Calculated properties

r2SCAN meta-GGA run on Sn₃GaPd₄Sr₂ in P4̄m2 finished: ρλ product along the least favorable axis = 27.0 ×10⁻¹⁶ Ω m²